## In3GaSe3S (space group No. 156)
PBE+D3(BJ) results
average electron effective mass: 0.09 m_0

## CsAlSeTe (space group No. 69)
PBE results
average electron effective mass: 0.46 m_0

## AlSe, 2D sheet, ε = +1.5% along the shortest lattice translation, zero transverse strain
r2SCAN results
average electron effective mass: 0.34 m_0

## B6Sb (space group R-3m)
GLLB-SC results
average electron effective mass: 0.22 m_0

## InB2N3 (space group No. 38)
revPBE results
average electron effective mass: 0.45 m_0

## K3TeF (space group No. 221)
PBEsol results
average electron effective mass: 0.27 m_0

## Pb2HgGa2O6 (space group No. 166)
PBE+D3 results
average electron effective mass: 0.35 m_0

## B3N2As (space group No. 8)
rev-vdW-DF2 results
average electron effective mass: 0.44 m_0